Relaxed structures from a DFT study of V on Os's site at the I2 stacking fault on (0001) in Os (P63/mmc)

They can include metastable forms and reference structures, such as a clean host or a free molecule. Learned potentials proposed many of the starting structures, and made any amorphous part.

A guest at one site (Os143V), relaxed in r2SCAN:
144
Lattice="8.2144 -4.7426 0 0 9.4852 0 -1.3691 -0.7904 25.9871" pbc="T T T"
Os 6.845 -3.952 2.115
Os 2.737 -1.582 2.115
Os 5.476 -1.582 2.116
Os 1.368 0.79 2.123
Os 4.106 0.791 2.115
Os 6.844 0.79 2.117
Os -0.002 3.161 2.115
Os 2.738 3.161 2.115
Os 5.475 3.161 2.115
Os 1.368 5.533 2.116
Os 4.106 5.532 2.117
Os 0 7.904 2.115
Os 4.107 -2.373 4.276
Os 6.844 -2.371 4.282
Os 0 0 4.275
Os 2.737 0 4.275
Os 5.477 0 4.276
Os 1.368 2.37 4.275
Os 4.106 2.371 4.282
Os 6.844 2.37 4.276
Os -0.001 4.743 4.276
Os 2.738 4.743 4.276
Os 5.474 4.742 4.276
Os 1.369 7.113 4.282
Os 6.847 -3.949 6.441
Os 2.736 -1.581 6.441
Os 5.476 -1.581 6.449
Os 4.106 0.793 6.442
Os 6.846 0.79 6.445
Os -0.001 3.16 6.441
Os 2.739 3.159 6.442
Os 5.477 3.162 6.449
Os 1.369 5.533 6.449
Os 4.107 5.533 6.445
Os 0.003 7.905 6.441
Os 1.369 0.791 6.454
Os 4.108 -2.371 8.583
Os 6.853 -2.375 8.593
Os 0.01 0.006 8.594
Os 2.73 0.006 8.596
Os 5.478 0.001 8.583
Os 1.37 2.361 8.596
Os 4.102 2.368 8.593
Os 6.847 2.372 8.582
Os 0.001 4.743 8.583
Os 2.74 4.743 8.583
Os 5.478 4.744 8.582
Os 1.37 7.122 8.593
Os 6.836 -3.96 10.747
Os 2.744 -1.585 10.748
Os 5.467 -1.579 10.744
Os 4.109 0.781 10.749
Os 6.84 0.788 10.745
Os -0.001 3.169 10.748
Os 2.731 3.168 10.749
Os 5.479 3.163 10.745
Os 1.366 5.524 10.744
Os 4.102 5.529 10.745
Os -0.011 7.9 10.747
V 1.363 0.787 10.755
Os 5.493 -3.152 13.001
Os 1.375 -0.797 12.994
Os 4.102 -0.785 12.995
Os 6.849 -0.801 13
Os -0.003 1.589 12.994
Os 2.746 1.585 12.993
Os 5.469 1.591 13
Os 1.371 3.945 12.995
Os 4.112 3.941 13
Os 6.856 3.959 12.997
Os 0.016 6.333 13.001
Os 2.731 6.332 13
Os 4.106 -2.372 15.16
Os 6.846 -2.373 15.161
Os 0.001 0.001 15.16
Os 2.735 0 15.161
Os 5.476 0 15.161
Os 1.368 2.369 15.161
Os 4.104 2.369 15.161
Os 6.845 2.37 15.161
Os -0.002 4.742 15.16
Os 2.738 4.742 15.161
Os 5.475 4.743 15.161
Os 1.368 7.115 15.161
Os 5.476 -3.161 17.299
Os 1.368 -0.79 17.302
Os 4.107 -0.79 17.297
Os 6.844 -0.79 17.299
Os 0 1.58 17.302
Os 2.737 1.58 17.304
Os 5.476 1.581 17.299
Os 1.369 3.952 17.297
Os 4.107 3.952 17.299
Os 6.847 3.953 17.297
Os 0 6.323 17.299
Os 2.738 6.322 17.299
Os 4.108 -2.371 19.47
Os 6.846 -2.371 19.469
Os 0 0 19.472
Os 2.739 0 19.47
Os 5.477 0 19.471
Os 1.37 2.372 19.47
Os 4.108 2.372 19.469
Os 6.847 2.372 19.47
Os 0.001 4.743 19.47
Os 2.739 4.743 19.471
Os 5.478 4.743 19.47
Os 1.37 7.114 19.469
Os 5.477 -3.161 21.631
Os 1.37 -0.79 21.631
Os 4.108 -0.79 21.629
Os 6.846 -0.79 21.63
Os 0.001 1.582 21.631
Os 2.739 1.581 21.632
Os 5.477 1.581 21.629
Os 1.37 3.953 21.629
Os 4.108 3.953 21.629
Os 6.846 3.953 21.63
Os 0.001 6.324 21.631
Os 2.739 6.324 21.63
Os 4.107 -2.371 23.786
Os 6.845 -2.371 23.785
Os 0 0 23.787
Os 2.738 0 23.786
Os 5.476 0 23.788
Os 1.369 2.372 23.786
Os 4.107 2.371 23.785
Os 6.846 2.371 23.786
Os 0 4.743 23.786
Os 2.738 4.742 23.788
Os 5.476 4.743 23.786
Os 1.369 7.114 23.785
Os 5.477 -3.162 25.949
Os 1.369 -0.791 25.947
Os 4.107 -0.79 25.947
Os 6.845 -0.79 25.948
Os 0 1.581 25.947
Os 2.737 1.58 25.949
Os 5.477 1.581 25.948
Os 1.369 3.952 25.947
Os 4.107 3.953 25.948
Os 6.846 3.952 25.946
Os 0 6.324 25.949
Os 2.738 6.323 25.948

A guest at one site (Os143V), relaxed in r2SCAN:
144
Lattice="8.2144 -4.7426 0 0 9.4852 0 -1.3691 -0.7904 25.9871" pbc="T T T"
Os 6.845 -3.953 2.118
Os 2.736 -1.581 2.12
Os 5.475 -1.581 2.115
Os 1.368 0.79 2.118
Os 4.107 0.79 2.115
Os 6.845 0.79 2.115
Os -0.001 3.16 2.12
Os 2.738 3.161 2.115
Os 5.477 3.162 2.12
Os 1.368 5.532 2.115
Os 4.106 5.533 2.115
Os -0.001 7.904 2.118
Os 4.106 -2.371 4.279
Os 6.847 -2.368 4.272
Os -0.001 -0.001 4.291
Os 2.739 -0.005 4.272
Os 5.475 0 4.276
Os 1.365 2.374 4.272
Os 4.106 2.371 4.278
Os 6.84 2.371 4.273
Os -0.001 4.742 4.279
Os 2.737 4.742 4.276
Os 5.474 4.738 4.273
Os 1.373 7.114 4.272
Os 6.854 -3.956 6.449
Os 2.732 -1.577 6.45
Os 5.476 -1.582 6.447
Os 1.362 0.786 6.448
Os 4.106 0.791 6.447
Os 6.847 0.791 6.447
Os 0 3.155 6.45
Os 2.738 3.16 6.447
Os 1.368 5.534 6.447
Os 4.109 5.534 6.447
Os 0.001 7.914 6.449
Os 5.484 3.166 6.45
Os 4.107 -2.37 8.584
Os 6.856 -2.375 8.586
V 0.001 0 8.594
Os 2.729 -0.006 8.586
Os 5.477 0.001 8.585
Os 1.359 2.367 8.586
Os 4.109 2.373 8.583
Os 6.846 2.383 8.586
Os 0.001 4.742 8.584
Os 2.739 4.743 8.585
Os 5.487 4.737 8.586
Os 1.372 7.125 8.586
Os 6.841 -3.953 10.746
Os 2.725 -1.58 10.744
Os 5.471 -1.585 10.742
Os 1.366 0.789 10.749
Os 4.102 0.793 10.742
Os 6.845 0.787 10.742
Os -0.006 3.149 10.744
Os 2.737 3.156 10.742
Os 5.481 3.165 10.744
Os 1.363 5.531 10.742
Os 4.104 5.534 10.742
Os -0.003 7.901 10.746
Os 5.479 -3.159 12.993
Os 1.369 -0.785 12.999
Os 4.113 -0.787 13.003
Os 6.848 -0.786 13.002
Os 0.004 1.578 12.999
Os 2.739 1.581 12.991
Os 5.482 1.581 13.003
Os 1.375 3.956 13.003
Os 4.111 3.957 13.003
Os 6.852 3.956 13
Os 0.003 6.324 12.993
Os 2.743 6.324 13.002
Os 4.107 -2.372 15.159
Os 6.843 -2.373 15.161
Os -0.001 -0.001 15.162
Os 2.737 0 15.161
Os 5.475 -0.001 15.159
Os 1.368 2.37 15.161
Os 4.106 2.37 15.159
Os 6.846 2.371 15.161
Os -0.001 4.743 15.159
Os 2.737 4.742 15.159
Os 5.476 4.743 15.161
Os 1.366 7.113 15.161
Os 5.476 -3.162 17.301
Os 1.369 -0.792 17.301
Os 4.107 -0.79 17.302
Os 6.845 -0.791 17.301
Os -0.001 1.582 17.301
Os 2.738 1.581 17.3
Os 5.476 1.581 17.301
Os 1.369 3.952 17.302
Os 4.107 3.952 17.301
Os 6.844 3.951 17.301
Os 0 6.323 17.301
Os 2.737 6.323 17.301
Os 4.108 -2.37 19.47
Os 6.846 -2.372 19.472
Os 0.001 0 19.47
Os 2.739 0.001 19.47
Os 5.477 0 19.468
Os 1.37 2.371 19.47
Os 4.109 2.372 19.472
Os 6.847 2.372 19.472
Os 0.001 4.743 19.47
Os 2.739 4.743 19.468
Os 5.478 4.744 19.472
Os 1.369 7.115 19.472
Os 5.477 -3.16 21.63
Os 1.37 -0.791 21.63
Os 4.108 -0.79 21.631
Os 6.846 -0.791 21.63
Os 0.001 1.582 21.63
Os 2.74 1.582 21.629
Os 5.477 1.581 21.63
Os 1.37 3.953 21.631
Os 4.108 3.952 21.63
Os 6.846 3.953 21.633
Os 0.002 6.323 21.63
Os 2.738 6.324 21.63
Os 4.107 -2.371 23.786
Os 6.845 -2.372 23.788
Os 0 0 23.785
Os 2.738 0.001 23.787
Os 5.477 0 23.786
Os 1.37 2.371 23.787
Os 4.108 2.372 23.788
Os 6.846 2.372 23.785
Os 0 4.742 23.786
Os 2.738 4.743 23.786
Os 5.477 4.743 23.785
Os 1.368 7.114 23.788
Os 5.477 -3.161 25.947
Os 1.369 -0.792 25.947
Os 4.107 -0.79 25.949
Os 6.845 -0.791 25.948
Os -0.001 1.581 25.947
Os 2.739 1.581 25.947
Os 5.475 1.582 25.947
Os 1.369 3.952 25.949
Os 4.107 3.951 25.947
Os 0.001 6.324 25.947
Os 2.738 6.324 25.948
Os 6.845 3.952 25.954

A guest at one site (Os143V), relaxed in r2SCAN:
144
Lattice="8.2144 -4.7426 0 0 9.4852 0 -1.3691 -0.7904 25.9871" pbc="T T T"
Os 6.844 -3.949 2.114
Os 2.735 -1.584 2.114
Os 5.475 -1.581 2.117
Os 1.368 0.79 2.131
Os 4.107 0.793 2.114
Os 6.844 0.79 2.116
Os -0.004 3.16 2.114
Os 2.74 3.16 2.114
Os 5.476 3.162 2.117
Os 1.368 5.532 2.117
Os 4.106 5.532 2.116
Os 0.002 7.902 2.114
Os 4.107 -2.37 4.278
Os 6.849 -2.374 4.28
Os 0.005 0.003 4.278
Os 2.731 0.003 4.28
Os 5.473 -0.002 4.278
Os 1.368 2.363 4.28
Os 4.102 2.368 4.28
Os 6.844 2.374 4.277
Os 0.001 4.742 4.278
Os 2.735 4.741 4.278
Os 5.478 4.74 4.277
Os 1.369 7.118 4.28
Os 6.854 -3.945 6.444
Os 2.729 -1.579 6.444
Os 5.477 -1.581 6.444
Os 4.1 0.798 6.444
Os 6.846 0.791 6.446
Os -0.003 3.153 6.444
Os 2.741 3.152 6.444
Os 5.476 3.162 6.445
Os 1.369 5.534 6.444
Os 4.108 5.533 6.446
Os 0.011 7.908 6.444
V 1.371 0.792 6.458
Os 4.108 -2.369 8.583
Os 6.852 -2.374 8.581
Os 0.009 0.005 8.578
Os 2.731 0.005 8.577
Os 5.475 -0.001 8.584
Os 1.37 2.363 8.577
Os 4.103 2.369 8.581
Os 6.847 2.374 8.583
Os 0.003 4.742 8.583
Os 2.737 4.742 8.584
Os 5.48 4.742 8.583
Os 1.37 7.121 8.581
Os 5.469 -1.581 10.741
Os 1.364 0.788 10.722
Os 6.841 0.787 10.747
Os 5.476 3.162 10.743
Os 1.365 5.527 10.741
Os 4.102 5.53 10.747
Os 6.838 -3.956 10.752
Os 2.738 -1.585 10.753
Os 4.107 0.785 10.752
Os -0.004 3.164 10.753
Os 2.734 3.165 10.752
Os -0.007 7.9 10.752
Os 5.484 -3.16 12.998
Os 1.373 -0.792 13.002
Os 4.109 -0.788 12.997
Os 6.853 -0.79 12.997
Os 0.001 1.585 13.002
Os 2.746 1.585 13.003
Os 5.476 1.581 12.996
Os 1.373 3.952 12.997
Os 4.107 3.952 12.996
Os 6.852 3.956 12.998
Os 0.005 6.33 12.998
Os 2.742 6.33 12.997
Os 4.106 -2.372 15.161
Os 6.844 -2.372 15.161
Os -0.001 0 15.162
Os 2.736 0 15.16
Os 5.476 -0.001 15.162
Os 1.368 2.37 15.16
Os 4.106 2.371 15.161
Os 6.844 2.37 15.161
Os -0.002 4.742 15.161
Os 2.737 4.742 15.162
Os 5.475 4.742 15.161
Os 1.368 7.113 15.161
Os 5.475 -3.162 17.302
Os 1.369 -0.791 17.302
Os 4.107 -0.791 17.301
Os 6.844 -0.79 17.302
Os -0.001 1.581 17.302
Os 2.738 1.581 17.302
Os 5.476 1.58 17.301
Os 1.369 3.952 17.301
Os 4.107 3.953 17.301
Os 6.845 3.952 17.301
Os -0.001 6.323 17.302
Os 2.738 6.322 17.302
Os 4.108 -2.371 19.471
Os 6.846 -2.371 19.47
Os 0.001 0.001 19.473
Os 2.739 0.001 19.47
Os 5.477 0 19.471
Os 1.37 2.371 19.47
Os 4.108 2.372 19.47
Os 6.847 2.372 19.47
Os 0.001 4.743 19.471
Os 2.739 4.743 19.471
Os 5.478 4.744 19.47
Os 1.37 7.114 19.47
Os 5.477 -3.161 21.631
Os 1.37 -0.79 21.631
Os 4.108 -0.79 21.631
Os 6.846 -0.79 21.631
Os 0 1.582 21.631
Os 2.74 1.582 21.632
Os 5.477 1.582 21.631
Os 1.37 3.953 21.631
Os 4.108 3.953 21.631
Os 6.846 3.953 21.63
Os 0.001 6.323 21.631
Os 2.739 6.324 21.631
Os 4.107 -2.371 23.787
Os 6.845 -2.372 23.786
Os 0.001 0 23.791
Os 2.738 0.001 23.786
Os 5.476 0 23.788
Os 1.37 2.37 23.786
Os 4.108 2.371 23.787
Os 6.847 2.371 23.786
Os 0 4.742 23.787
Os 2.738 4.743 23.788
Os 5.477 4.744 23.786
Os 1.368 7.113 23.786
Os 1.369 -0.791 25.949
Os 4.107 -0.79 25.947
Os 6.845 -0.79 25.947
Os 0 1.58 25.949
Os 5.476 1.581 25.947
Os 1.369 3.952 25.947
Os 4.107 3.952 25.947
Os 6.846 3.952 25.949
Os 2.738 6.323 25.947
Os 5.476 -3.162 25.951
Os 2.738 1.581 25.951
Os 0 6.324 25.951

A guest at one site (Os143V), relaxed in r2SCAN:
144
Lattice="8.2144 -4.7426 0 0 9.4852 0 -1.3691 -0.7904 25.9871" pbc="T T T"
Os 6.852 -3.946 2.116
Os 2.728 -1.58 2.116
Os 5.476 -1.582 2.115
V 1.37 0.791 2.117
Os 4.099 0.796 2.116
Os 6.844 0.79 2.115
Os -0.004 3.153 2.116
Os 2.739 3.152 2.116
Os 5.475 3.161 2.115
Os 1.368 5.533 2.115
Os 4.106 5.532 2.115
Os 0.009 7.907 2.116
Os 4.106 -2.37 4.275
Os 6.849 -2.374 4.271
Os 0.006 0.003 4.272
Os 2.73 0.003 4.27
Os 5.474 -0.002 4.275
Os 1.367 2.362 4.27
Os 4.101 2.368 4.27
Os 6.844 2.373 4.275
Os 0.001 4.741 4.275
Os 2.735 4.741 4.275
Os 5.477 4.741 4.275
Os 1.368 7.119 4.271
Os 6.846 -3.948 6.446
Os 2.735 -1.583 6.447
Os 5.476 -1.581 6.442
Os 1.369 0.791 6.43
Os 4.107 0.794 6.447
Os 6.846 0.791 6.445
Os -0.003 3.16 6.447
Os 2.742 3.16 6.447
Os 5.477 3.162 6.443
Os 1.369 5.533 6.442
Os 4.107 5.533 6.445
Os 0.004 7.903 6.446
Os 4.109 -2.371 8.584
Os 6.847 -2.371 8.582
Os 0.002 0.001 8.583
Os 2.738 0.001 8.584
Os 5.477 0 8.585
Os 1.37 2.37 8.584
Os 4.107 2.371 8.582
Os 6.846 2.372 8.584
Os 0.001 4.744 8.584
Os 2.739 4.743 8.585
Os 5.477 4.743 8.584
Os 1.37 7.115 8.582
Os 6.842 -3.956 10.747
Os 2.736 -1.583 10.748
Os 5.469 -1.58 10.745
Os 1.363 0.787 10.737
Os 4.104 0.785 10.747
Os 6.84 0.787 10.744
Os -0.003 3.161 10.748
Os 2.732 3.162 10.747
Os 5.475 3.161 10.747
Os 1.366 5.526 10.745
Os 4.102 5.53 10.744
Os -0.005 7.904 10.747
Os 5.483 -3.158 13.002
Os 1.376 -0.793 13.002
Os 4.111 -0.79 12.998
Os 6.851 -0.791 13
Os 0.001 1.588 13.002
Os 2.745 1.585 13.002
Os 5.478 1.586 13
Os 1.371 3.955 12.998
Os 4.113 3.951 13
Os 6.848 3.953 12.999
Os 0.007 6.328 13.002
Os 2.74 6.329 13
Os 4.106 -2.372 15.162
Os 6.844 -2.372 15.162
Os 0 0 15.163
Os 2.737 0 15.162
Os 5.475 -0.001 15.162
Os 1.368 2.37 15.162
Os 4.106 2.371 15.161
Os 6.845 2.37 15.161
Os -0.001 4.742 15.162
Os 2.737 4.742 15.162
Os 5.475 4.743 15.161
Os 1.368 7.113 15.162
Os 5.476 -3.162 17.303
Os 1.368 -0.791 17.302
Os 4.107 -0.791 17.302
Os 6.845 -0.79 17.302
Os -0.001 1.58 17.302
Os 2.738 1.581 17.304
Os 5.477 1.581 17.302
Os 1.369 3.952 17.302
Os 4.107 3.953 17.302
Os 6.845 3.952 17.301
Os 0 6.323 17.303
Os 2.738 6.323 17.302
Os 4.108 -2.371 19.471
Os 6.845 -2.372 19.47
Os 0.001 0.001 19.478
Os 2.739 0.002 19.471
Os 5.477 0.001 19.473
Os 1.371 2.371 19.471
Os 4.108 2.372 19.47
Os 6.848 2.372 19.471
Os 0.001 4.743 19.471
Os 2.739 4.743 19.473
Os 5.478 4.745 19.471
Os 1.369 7.114 19.47
Os 5.477 -3.161 21.635
Os 1.37 -0.79 21.632
Os 4.108 -0.79 21.63
Os 6.846 -0.789 21.631
Os 0.001 1.581 21.632
Os 2.739 1.581 21.635
Os 5.477 1.581 21.63
Os 1.37 3.953 21.63
Os 4.108 3.953 21.63
Os 6.847 3.953 21.632
Os 0.001 6.324 21.635
Os 2.739 6.323 21.631
Os 4.107 -2.371 23.789
Os 6.842 -2.373 23.784
Os 0.001 0 23.8
Os 2.738 0.004 23.784
Os 5.476 0 23.787
Os 1.373 2.369 23.784
Os 4.108 2.372 23.788
Os 6.849 2.369 23.784
Os 0 4.742 23.789
Os 2.738 4.743 23.787
Os 5.476 4.747 23.784
Os 1.365 7.112 23.784
Os 2.738 -3.16 25.948
Os 4.105 -0.792 25.948
Os 5.476 1.583 25.948
Os -1.368 3.951 25.948
Os 1.367 3.951 25.948
Os 4.109 3.951 25.948
Os 5.481 -3.164 25.952
Os -1.363 -0.787 25.951
Os 1.362 -0.787 25.952
Os -0.001 1.573 25.952
Os 2.733 1.578 25.953
Os 0 6.329 25.952

A guest at one site (Os143V), relaxed in r2SCAN:
144
Lattice="8.2144 -4.7426 0 0 9.4852 0 -1.3691 -0.7904 25.9871" pbc="T T T"
Os 6.851 -3.956 2.11
Os 2.733 -1.579 2.111
Os 5.475 -1.583 2.115
Os 1.362 0.786 2.112
Os 4.104 0.792 2.115
Os 6.847 0.791 2.115
Os -0.001 3.157 2.111
Os 2.738 3.158 2.115
Os 5.48 3.164 2.11
Os 1.366 5.533 2.115
Os 4.108 5.534 2.115
Os 0 7.911 2.11
Os 4.107 -2.372 4.274
Os 6.848 -2.369 4.279
Os -0.001 -0.001 4.26
Os 2.738 -0.005 4.278
Os 5.475 0 4.276
Os 1.365 2.373 4.278
Os 4.106 2.371 4.274
Os 6.841 2.372 4.278
Os -0.001 4.742 4.274
Os 2.737 4.742 4.276
Os 5.475 4.738 4.278
Os 1.372 7.115 4.279
Os 6.846 -3.952 6.443
Os 2.738 -1.58 6.441
Os 5.476 -1.58 6.444
Os 1.369 0.79 6.444
Os 4.108 0.79 6.444
Os 6.845 0.79 6.444
Os 0 3.161 6.441
Os 2.739 3.163 6.444
Os 5.477 3.162 6.441
Os 1.37 5.533 6.444
Os 4.107 5.533 6.444
Os 0.001 7.905 6.443
Os 4.108 -2.371 8.584
Os 6.847 -2.37 8.585
Os 0.001 0 8.581
Os 2.739 -0.001 8.585
Os 5.477 0.001 8.583
Os 1.369 2.372 8.585
Os 4.109 2.372 8.584
Os 6.845 2.373 8.584
Os 0.001 4.743 8.584
Os 2.739 4.743 8.583
Os 5.477 4.742 8.584
Os 1.371 7.115 8.585
Os 6.839 -3.952 10.747
Os 2.733 -1.583 10.745
Os 5.472 -1.584 10.745
Os 1.366 0.788 10.748
Os 4.103 0.789 10.746
Os 6.842 0.788 10.746
Os -0.005 3.158 10.745
Os 2.734 3.159 10.746
Os 5.472 3.159 10.745
Os 1.364 5.531 10.745
Os 4.104 5.531 10.746
Os -0.003 7.899 10.747
Os 5.48 -3.158 12.999
Os 1.373 -0.789 12.999
Os 4.112 -0.788 13.001
Os 6.849 -0.787 13.001
Os 0.003 1.583 12.999
Os 2.742 1.583 12.998
Os 5.48 1.583 13
Os 1.374 3.955 13.001
Os 4.111 3.955 13
Os 6.85 3.955 13.005
Os 0.005 6.325 12.999
Os 2.743 6.325 13.001
Os 4.106 -2.372 15.162
Os 6.844 -2.372 15.163
Os -0.001 -0.001 15.162
Os 2.737 0 15.162
Os 5.476 -0.001 15.162
Os 1.368 2.37 15.162
Os 4.106 2.371 15.162
Os 6.845 2.371 15.161
Os -0.001 4.742 15.162
Os 2.737 4.742 15.162
Os 5.476 4.742 15.161
Os 1.368 7.113 15.163
Os 5.476 -3.161 17.302
Os 1.369 -0.792 17.302
Os 4.107 -0.79 17.303
Os 6.845 -0.791 17.303
Os -0.002 1.581 17.302
Os 2.738 1.581 17.303
Os 5.475 1.581 17.302
Os 1.369 3.952 17.303
Os 4.107 3.951 17.302
Os 6.845 3.952 17.308
Os 0 6.323 17.302
Os 2.737 6.323 17.303
Os 4.108 -2.37 19.471
Os 6.846 -2.372 19.475
Os 0.001 0 19.472
Os 2.739 0.001 19.471
Os 5.477 0.001 19.471
Os 1.37 2.372 19.471
Os 4.109 2.373 19.474
Os 6.846 2.372 19.472
Os 0.001 4.743 19.471
Os 2.739 4.743 19.471
Os 5.477 4.743 19.472
Os 1.369 7.115 19.475
Os 5.48 -3.159 21.629
Os 1.371 -0.793 21.629
Os 4.108 -0.79 21.63
Os 6.846 -0.79 21.633
Os -0.002 1.584 21.629
Os 2.739 1.581 21.633
Os 5.474 1.582 21.629
Os 4.107 3.95 21.629
Os 1.37 3.953 21.63
Os 6.846 3.953 21.645
Os 0.004 6.325 21.629
Os 2.739 6.324 21.633
Os 4.107 -2.373 23.788
Os 6.845 -2.377 23.791
Os -0.007 -0.004 23.789
Os 2.736 0.001 23.788
Os 5.478 0.001 23.788
Os 1.369 2.369 23.788
Os 4.113 2.374 23.791
Os 6.846 2.38 23.791
Os -0.002 4.743 23.788
Os 2.74 4.744 23.788
Os 5.484 4.739 23.791
Os 1.364 7.117 23.791
Os 5.485 -3.163 25.947
Os 1.361 -0.798 25.947
Os 4.107 -0.79 25.947
Os 6.846 -0.79 25.947
Os -0.01 1.578 25.947
Os 2.738 1.581 25.946
Os 5.474 1.591 25.947
Os 4.115 3.945 25.947
Os 1.369 3.952 25.947
Os 0.003 6.332 25.947
Os 2.738 6.324 25.947
V 6.844 3.951 25.952
